DFT results

NaCl-type indium arsenide, point defect Nb_In, 1 in 16 by PET-OMAD-S (machine-learned potential) => substitution energy -0.38 eV
Zn2SSe [Pm], point defect Sb_S (site 1 of 3), 1 in 6 by r²SCAN => substitution energy 3.03 eV
Zr3SnN [Cmcm], point defect Ge_Sn, 1 in 6 by MACE-MPA-0 (machine-learned potential) => substitution energy -0.48 eV
YTaN2 [R-3m], La substituting for Y, 1 in 7 by SevenNet-0 (machine-learned potential) => substitution energy 0.89 eV
BaPt4B4 [I4/m], point defect Al_B, 1 in 12 by r²SCAN => substitution energy -0.62 eV
Pb6CdTe7 [I4/mmm], Ag substituting for Pb (site 2 of 3), 1 in 12 by LDA (remark: doubtful: it includes the strain energy of another functional's geometry) => substitution energy 1.35 eV
MgFeBi2O6 [R3], point defect Sc_Mg, 1 in 4 by r2SCAN+rVV10 (remark: doubtful: it includes the strain energy of another functional's geometry) => substitution energy -4.04 eV
Chevrel-phase Mo3Te4, point defect Cr_Mo, 1 in 12 by MACE-MPA-0 (machine-learned potential) => substitution energy 0.50 eV
Al7P5As2 [Cm], In substituting for Al (site 6 of 7), 1 in 21 by HSE (remark: doubtful: it includes the strain energy of another functional's geometry) => substitution energy 0.83 eV
chalcopyrite copper aluminum diselenide, point defect As_Cu, 1 in 10 by PET-MAD-S 1.6 (machine-learned potential) => substitution energy 2.70 eV
Nb2AlC MAX phase [P63/mmc], Ag substituting for Al, 1 in 8 by GGA-PBEsol (remark: doubtful) => substitution energy 1.44 eV
VWTaC3 [P3m1], point defect Cr_V, 1 in 4 by HSE (remark: doubtful: the cells may be in different spin or electronic states, so their differences needn't come from the stated change) => substitution energy 0.74 eV
calcium fluoride (CaF2) [Fm-3m], point defect Ru_Ca, 1 in 8 by PET-OMat-S (machine-learned potential) (remark: doubtful: the cell's symmetry or starting geometry may have kept it from a lower structure) => substitution energy 9.60 eV
ZrNi3Ge2 [P63/mmc], point defect Hf_Zr, 1 in 6 by BLYP (remark: doubtful: it includes the strain energy of another functional's geometry) => substitution energy 0.35 eV
Mg2MoPd9 [P4/mmm], point defect Cd_Mg, 1 in 8 by GGA-PBEsol => substitution energy 0.84 eV
Y2GaSi2 [P4/mbm], point defect Zn_Ga, 1 in 6 by MS-PBEl (remark: doubtful: it includes the strain energy of another functional's geometry) => substitution energy 0.10 eV
magnesium orthosilicate (Mg2SiO4) [Cmc21], point defect Na_Si, 1 in 6 by MACE-MPA-0 (machine-learned potential) => substitution energy 7.86 eV
NbW3Se8 [Pmm2], point defect I_Se (site 2 of 4), 1 in 16 by r2SCAN+D3(BJ) => substitution energy 1.23 eV
Hf6FeTe2 [P31m], point defect P_Te, 1 in 6 by PET-OMAD-S (machine-learned potential) => substitution energy -1.22 eV
infinite-layer LaNiO2, point defect Ce_La, 1 in 8 by GGA-PBEsol => substitution energy 0.34 eV
Na3Ba3SbBi2 [P31m], Rb substituting for Ba, 1 in 9 by vdW-DF3-opt2 => substitution energy 1.61 eV
MgTl2MnF6 [Fm-3m], S substituting for F, 1 in 18 by r2SCAN+rVV10 (remark: doubtful) => substitution energy 4.47 eV
Ti2Te [I4/mmm], point defect Pb_Ti, 1 in 18 by rev-vdW-DF2 (remark: doubtful: it includes the strain energy of another functional's geometry) => substitution energy 2.29 eV
3C-gallium phosphide, point defect Mo_Ga, 1 in 16 by r²SCAN => substitution energy 2.42 eV